Al4SiO8 [P-1], temperature: 600
functional: Boltzmann equation in r2SCAN
mean lattice thermal conductivity in r2SCAN at 600 K: 7.7 W/(m K)
lattice thermal conductivity in its worst direction at 600 K by the Boltzmann equation in r2SCAN: 5.38 W/(m K)
ratio of the best direction's lattice thermal conductivity to the worst's at 600 K by the Boltzmann equation in r2SCAN: 2.01
mean width of the phonons, as a share of their frequency, at 600 K by the Boltzmann equation in r2SCAN: 2.30 %
share of the lattice thermal conductivity that is tunnelling between modes at 600 K by the Boltzmann equation in r2SCAN: 18.00 %

ilmenite-type MgGeO3 [R-3, rhombohedral], temperature: 600
functional: Boltzmann equation in r2SCAN
mean lattice thermal conductivity in r2SCAN at 600 K: 7.72 W/(m K)
lattice thermal conductivity in its worst direction at 600 K by the Boltzmann equation in r2SCAN: 6.63 W/(m K)
ratio of the best direction's lattice thermal conductivity to the worst's at 600 K by the Boltzmann equation in r2SCAN: 1.25
mean width of the phonons, as a share of their frequency, at 600 K by the Boltzmann equation in r2SCAN: 2.69 %
share of the lattice thermal conductivity that is tunnelling between modes at 600 K by the Boltzmann equation in r2SCAN: 8.60 %

rhombohedral MgHfO3 [R-3, rhombohedral], temperature: 600
functional: Boltzmann equation in r2SCAN
mean lattice thermal conductivity in r2SCAN at 600 K: 4.37 W/(m K)
lattice thermal conductivity in its worst direction at 600 K by the Boltzmann equation in r2SCAN: 4.36 W/(m K)
ratio of the best direction's lattice thermal conductivity to the worst's at 600 K by the Boltzmann equation in r2SCAN: 1.00
mean width of the phonons, as a share of their frequency, at 600 K by the Boltzmann equation in r2SCAN: 4.10 %
share of the lattice thermal conductivity that is tunnelling between modes at 600 K by the Boltzmann equation in r2SCAN: 12.00 %